According to rVV10, the (010) surface of NaAuI3 (#12) (8.1 Å thick film) has a VBM depth below vacuum of 6.3 eV.

According to DFT-r2SCAN, the (100) surface of Rb2AuCuTe2 (C2/m) (8.0 Å film) has a VBM depth below vacuum of 3.6 eV.

At the MS1 level, the (11-20) surface of Pb2CdSeTe2 (#156) (6.6 Å thick film) shows a VBM depth below vacuum of 4.9 eV.

At the DFT-r2SCAN level, the (11-20) surface of RbPbTlBr6 (#149) (7.5 Å thick film) shows a VBM depth below vacuum of 7.0 eV.

According to DFT-PBEsol, the (11-20) surface of SnGe4S3Te2 (#160) (8.1 Å thick film) has a VBM depth below vacuum of 4.8 eV.

At the LAK level, the (001) surface of HfFe4Ge6 (#121) (13.0 Å thick film) shows a VBM depth below vacuum of 5.2 eV.

According to DFT-r2SCAN, the (100) surface of MgZn2SSe2 (#119) (7.9 Å thick film) has a VBM depth below vacuum of 6.2 eV.

At the DFT-PBEsol level, a sheet of SrBiSe2F shows a VBM depth below vacuum of 5.3 eV.

At the sX-LDA level, a (100) slab of ordered Cd0.6Zn0.4S (around 8 Å thick, {110} surface in the parent cubic setting, substitutional O on the outermost S sites) shows a VBM depth below vacuum of 6.2 eV.

At the DFT-PBEsol level, the (100) surface of Sr2TiO3F2 (#129) (9.4 Å thick film) shows a VBM depth below vacuum of 5.4 eV.

According to DFT-HSE06, the (10-11) surface of BaMg2P2O8 (P-3) (8.0 Å film) has a VBM depth below vacuum of 7.3 eV.

According to DFT-HSE06, the (11-20) surface of scandium(III) telluride (#148) (3.5 Å thick film) has a VBM depth below vacuum of 5.5 eV.